Simulation summary

Task: estimate the r2SCAN+D3(BJ) result for the monoclinic La2Rh2Zn (001) surface (space group C2/c) (11.5 Å film).
Answer: surface energy per unit area 1.57 J/m^2

Q: What does PET-OMat-S (machine-learned potential) give for the orthorhombic PdZn5 (110) surface (space group Amm2) (7.0 Å film)?
A: The surface energy per unit area is 0.55 J/m^2.

Task: estimate the DFT (PBEsol) result for the orthorhombic LaFe2PN (100) surface (space group Cmcm) (3.7 Å film).
Answer: surface energy per unit area 1.79 J/m^2

Task: estimate the r2SCAN meta-GGA result for the orthorhombic UWC2 (001) surface (space group Pnma) (16.5 Å film).
Answer: surface energy per unit area 3.15 J/m^2

Task: estimate the PET-OMat-S (machine-learned potential) result for the rocksalt USb (001) surface (9.1 Å film).
Answer: surface energy per unit area 0.67 J/m^2

Task: estimate the r2SCAN+rVV10 result for the (100) surface of Ga2BN3 (space group Imm2) (7.4 Å film) (remark: doubtful: it includes the strain energy of another functional's geometry).
Answer: surface energy per unit area 1.83 J/m^2

Task: estimate the DFT-LDA result for the hexagonal Zr3IrNi2Zn3 (10-10) surface (space group P-62m) (12.2 Å film) (remark: doubtful: it includes the strain energy of another functional's geometry).
Answer: surface energy per unit area 2.51 J/m^2

Task: estimate the MACE-MPA-0 (machine-learned potential) result for the (11-20) surface of NiAs-type ScTe (space group P63/mmc) (6.1 Å film).
Answer: surface energy per unit area 0.68 J/m^2